Calculated properties

Sc2HfGe2 (space group P4/mbm), (100) surface, 14.2 Å film by DFT-HSE06 -> density of states N(E) averaged over approximately E<sub>F</sub> ± 0.2 eV 0.765 states/eV per atom